First-principles data

Crystal & Space group & Case & Theory & Remark & Substitution energy E$_{sub}$ [eV] \\
\hline
In3Ga3Al2As8 & P3m1 & Si substituting for Ga (site 2 of 3), 1 in 9 & GGA-PBE & doubtful & 1.08 \\
zinc blende germanium carbide & - & As$_{\mathrm{C}}$, 1-in-16 replacement & PBE+D3 & doubtful: it includes the strain energy of another functional's geometry & 2.13 \\
Zn4TeSe3 & P-43m & S substituting for Te, 1 in 4 & GGA-PBEsol & doubtful: it includes the strain energy of another functional's geometry & -0.93 \\
CaB$_6$ (calcium hexaboride) & Pm$\bar{3}$m & Sr$_{\mathrm{Ca}}$, 1-in-8 replacement & GGA-PBEsol & doubtful: it includes the strain energy of another functional's geometry & -0.35 \\
Ga$_6$PAs$_5$ & P3m1 & In$_{\mathrm{Ga}}$ (site 1 of 6), 1-in-18 replacement & PBEsol+D3 & doubtful: it includes the strain energy of another functional's geometry & 0.20 \\
Al$_2$Se$_2$ClBr & Pmm2 & S$_{\mathrm{Br}}$, biaxially strained by -1.2% in the ordered crystal's own (001) plane, 1 out of 4 & MACE-MPA-0+D3(BJ) (machine-learned potential) & - & 1.12 \\
CSi5 & P-6m2 & P substituting for Si (site 5 of 5), 1 in 30 & SevenNet-0 (machine-learned potential) & - & -0.73 \\
Ge$_3$Si$_3$N$_8$ & R$\bar{3}$m & Ga$_{\mathrm{Si}}$ (6-fold site), 1-in-6 replacement & GGA-PBEsol & - & 3.49 \\
Mg$_2$SnGeO$_6$ & R3 & In$_{\mathrm{Ge}}$, 1-in-4 replacement & PBEsol+D3 & doubtful: it includes the strain energy of another functional's geometry & 2.70 \\
MgZnSi$_2$O$_6$ & R3 & Sb$_{\mathrm{Si}}$ (site 1 of 2), 1-in-8 replacement & PBE+D3 & doubtful: it includes the strain energy of another functional's geometry & 7.13 \\
inverse spinel magnesium gallate & Imma & In$_{\mathrm{Ga}}$ (6-fold site), 1-in-8 replacement & MACE-MPA-0 (machine-learned potential) & - & 1.19 \\
Al$_2$SbAs & P$\bar{4}$m2 & Se$_{\mathrm{As}}$, 1-in-8 replacement & GGA-PBE & doubtful: it includes the strain energy of another functional's geometry & 0.46 \\
t-hafnia & - & F$_{\mathrm{O}}$, 1-in-16 replacement & r²SCAN & doubtful & 2.42 \\
GeSi7 & R3 & Sb substituting for Ge, 1 in 4 & DFT-LDA & doubtful: it includes the strain energy of another functional's geometry & 0.52 \\
alpha-silicon nitride & - & C$_{\mathrm{N}}$ (site 2 of 4), 1-in-16 replacement & GGA-PBE & - & 3.02 \\
TiNbRu$_4$Al$_2$ & R$\bar{3}$m & Zn$_{\mathrm{Al}}$, 1-in-8 replacement & r²SCAN+D3(BJ)+SOC & doubtful: it includes the strain energy of another functional's geometry & 1.89 \\
Sc$_4$GeTe$_7$ & P$\bar{3}$m1 & As$_{\mathrm{Te}}$ (site 4 of 4), 1-in-21 replacement & r²SCAN+rVV10 & - & 0.69 \\
gamma-CuI & F-43m & Br substituting for I, 1 in 16 & r²SCAN & - & -0.17 \\
cubic SrTiO3 & Pm-3m & Y substituting for Sr, 1 in 8 & GGA-PBE & doubtful & -0.20 \\
W$_2$MoSi$_6$ & C222 & Nb$_{\mathrm{Mo}}$, 1-in-4 replacement & r²SCAN & - & -0.32 \\
rock-salt AgCl & Fm-3m & Cd substituting for Ag, 1 in 16 & MACE-MPA-0 (machine-learned potential) & - & -0.91 \\
MoTaS3Se & P3m1 & I substituting for Se, 1 in 4 & optB88-vdW & doubtful: it includes the strain energy of another functional's geometry & 0.73 \\
SnGe$_2$ & P3m1 & Si$_{\mathrm{Ge}}$ (next to 4 Sn), 1-in-16 replacement & GGA-PBE & - & 0.21 \\
pyrite-type palladium diselenide & - & P$_{\mathrm{Se}}$, 1-in-16 replacement & DFT-LDA & doubtful: it includes the strain energy of another functional's geometry & -0.26 \\